| crystal | system | theory | remark | XPS chemical shift of Hf 4f7/2 from the substrate component [eV] |
|---|---|---|---|---|
| hydroxylated monoclinic HfO2(001), with 7.6 bridging OH per nm² | surface Hf atom (bonded to 6 O, and to N of the adsorbate; 1.0 Å below the adsorbate-free surface's top heavy atom) beside reacted Hf(NMe2)4 (turned into C8H25HfN4 (with H from the slab, on Hf and O)), coverage 0.95 per nm² | PBEsol ΔSCF on r2SCAN+rVV10 geometries | its lab check passed, but had no case like this; other products may be lower; less sure for a transition metal in a compound | 0.03 |